Calculated properties

Within r2SCAN meta-GGA, TlSe-type thallium indium selenide is found to have a magnetic moment of 0.0 μB per atom.
Br2Co3S2 (P-4m2) was studied in r2SCAN+rVV10, where its magnetic moment equals 0.0 μB per atom.
cadmium metatantalate (P-31m) was studied in r2SCAN meta-GGA, where its magnetic moment equals 0.0 μB per atom.
Within r2SCAN meta-GGA, CdF7TlZr (Cmcm) is found to have a magnetic moment of 0.0 μB per atom.